First-principles data

At the r²SCAN level, Si4C3Ge (space group P-43m) shows a cell volume per atom of 12.6 Å^3/atom.